Calculated properties

Formula; Symmetry; Case; Method; Remark; Result
monoclinic Zn2P2S6 (zinc phosphorus trisulfide); C2/m; substitutional Se on the S site (Se_{S}), 8j site at (0.25, 0.33, 0.25), most favorable growth conditions for the defect; r2SCAN+rVV10 with HSE06 band edges; further charges may be stable; "formation energy with Fermi level at valence band top (charge +2) 0.35 eV; formation energy with Fermi level at valence band top (charge +1) 0.34 eV; formation energy with Fermi level at valence band top (charge 0) 0.07 eV"
chalcopyrite In0.5Ga0.5P; -; neutral P monovacancy (V_{P}), at the P-rich extreme; DFT (r2SCAN); -; formation energy 3.3 eV